Calculated properties

[LAK on r2SCAN geometries] non-crystalline InGaZnO4, Ga atom (bonded to 4 O; 3.05 Å from the defect) at an O vacancy holding one H (charge +1; as H on metal; the missing O was bonded to 1 In, 1 Ga and 1 Zn; nearest metals Ga at 2.0 Å, In at 2.3 Å, Zn at 2.5 Å, Ga at 2.8 Å and Ga at 3.2 Å) (remark: such values missed their lab check; a learned potential made the glass): C_Q (e²qQ/h) of ⁷¹Ga = 19.7 MHz
[DFT-r2SCAN] HZO (Pc), La_Hf center, defect with net charge -1 in the polar orthorhombic polymorph, (001) planes occupied alternately by hafnium and zirconium (remark: such values missed their lab check): O 1s binding energy shift relative to defect-free bulk in the initial-state approximation (single atom 2.2 Å from the defect centre) = -0.42 eV, O 1s binding energy shift relative to defect-free bulk in the initial-state approximation (single atom 2.3 Å from the defect centre) = -0.34 eV, initial-state O 1s core-level binding-energy shift relative to the perfect crystal, averaged over 2 atoms 2.4 Å from the defect center (3rd highest value among 3 site types at that distance) = -0.41 eV, O 1s BE shift vs. defect-free bulk in the initial-state approximation (single atom 2.4 Å from the defect centre, 2nd highest in value of 3 environments at this distance) = -0.33 eV, O 1s binding energy shift from the defect-free crystal in the initial-state approximation, for one atom 2.4 Å from the defect centre (highest value of 3 site types at this distance) = -0.24 eV, O 1s binding energy shift relative to defect-free bulk in the initial-state approximation (single atom 2.5 Å from the defect centre) = -0.36 eV
[ωB97M-V//ωB97X-D3(BJ)] gas-phase DEA channel MoO(NH2)2 + e⁻ → MoO(NH2)⁻ + NH2 (remark: not checked against measurements; a ground state's spin is unsure): thermochemical threshold at 0 K = 2.76 eV
[DFT-r2SCAN] a-ZrO2 between two TiN(001) contacts, Zr atom (bonded to 7 O at 2.00 to 2.48 Å; 3.0 Å into the amorphous ZrO2 from the electrode's outer plane) in a stack (remark: one small model of the interface; the stack has a lower, rebuilt form): ground-state net Bader charge on the zirconium atom = 2.66 e, number of extra electrons on the core-ionised atom in bands within approximately 1 eV of the Fermi level = 0.77
[r2SCAN + Boltzmann transport] MnP-type NiSi(010) with one Ta adatom per surface cell, slab cell with in-plane area A = 114 Å^2 (remark: this method missed its lab check on pure metals): drift-momentum loss fraction 1 − p on electron scattering (specular = 0) = 0.914, resistivity size-effect coefficient per surface, Δρ × t, thick-film limit, average over current directions = 19.82 μΩ cm nm, one surface's contribution to (ρ − ρ_0)d in a thick film with current along [100] = 15.10 μΩ cm nm, one surface's contribution to (ρ − ρ_0)d in a thick film with current along [001] = 24.53 μΩ cm nm, diffuse-scattering cross-section of a single defect = 59.3 Å², resistivity-thickness product increment from surface defects, per unit areal density (1 nm⁻²), referenced to the clean surface = 12.85 μΩ cm nm
[transition-state theory on RPBE//r2SCAN+rVV10] otherwise hydrogen-terminated Si(001) 2x1 surface with rebonded SB-type steps, reaction H2O(g) → OH* + H* (dissociative adsorption) at the two atoms of the upper terrace's last dimer (bare Si and bare Si), 4.73 nm² simulation cell (remark: r2SCAN+rVV10 missed its lab check on barriers): common logarithm of the barrier-crossing frequency per free site, in s⁻¹, from the gas at 1 Torr and 400 °C = 3.2, common logarithm of the barrier-crossing frequency per free site, in s⁻¹, from the gas at 1 Torr and 600 °C = 3.0, common logarithm of the barrier-crossing frequency per free site, in s⁻¹, from the gas at 1 Torr and 800 °C = 2.9, common logarithm of the barrier-crossing frequency per free site, in s⁻¹, from the gas at 1 Torr and 1000 °C = 2.9, log10 of the rate coefficient in s⁻¹ for crossing the barrier out of the adsorbed state at 400 °C = 11.9
[transition-state theory with Eckart tunneling on PW6B95-D3(BJ)//ωB97X-D3(BJ)] gas-phase oxidative addition Rh(C2H4)(acac) + H2O → RhH(C2H4)(acac)(OH), acac: acetylacetonate (remark: the same calculation in ωB97M-V missed its lab check on rates; may be far slower at low pressure): log10(k_∞/cm³ molecule⁻¹ s⁻¹) at 100 °C = -16.5, log10(k_∞/cm³ molecule⁻¹ s⁻¹) at 200 °C = -15.9, log10(k_∞/cm³ molecule⁻¹ s⁻¹) at 300 °C = -15.5, log10(k_∞/cm³ molecule⁻¹ s⁻¹) at 400 °C = -15.2
[DFT-r2SCAN] In-Zn-O in the amorphous phase (In:Zn at. ratio 1:1), O atom (bonded to 2 In and 2 Zn; 3.75 Å from the defect) at an O vacancy holding two H (charge +2; as one H on metal and a hydroxyl; the missing O was bonded to 4 In; nearest metals In at 1.9 Å, In at 2.2 Å, In at 2.3 Å, In at 2.3 Å and Zn at 3.5 Å) (remark: not checked against measurements; a learned potential made the glass; without the cell's charged background, about 0.2 eV higher per unit of positive charge; with the core hole its sign may differ): initial-state O 1s core-level shift (CLS) from the mean O binding energy in the defect-free film = 0.03 eV, ΔE_B(O 1s, initial state) with respect to the same site in the defect-free cell = 0.33 eV